| Crystal | Symmetry | Functional | Remark | Alloy formation enthalpy from the R-3m parent compounds RhTeS2 and IrTeS2 [meV atom⁻¹] |
|---|---|---|---|---|
| Ir2RhS6Te3 | C2/m, No. 12 | SCAN+rVV10 | doubtful: it includes the strain energy of another functional's geometry | 0.667 |